DFT results

amorphous SiO2 with 4.1 OH per nm², reaction O-H* + HfCp(NMe2)3 → O-Hf(C5H5)(NMe2)2* + HNMe2 (HfCp(NMe2)3 = (cyclopentadienyl)tris(dimethylamido)hafnium) at a full inhibitor layer of benzotriazole (bound by benzotriazole + OH* → C6H4N3* + H2O; 2.1 per nm²), less one molecule per cell,, 1.45 nm² cell | rev-vdW-DF2//r²SCAN+rVV10 (remark: not checked against measurements; from a constrained structure, not a true saddle; one patch of a glass that a learned potential made; the reference layer relaxed to a lower form; the slab has a lower form) | transition-state energy (relative to the separated reactants): -0.91 eV | shift of the transition-state energy by the inhibitor (inhibited less uninhibited surface, each at its best site): 0.55 eV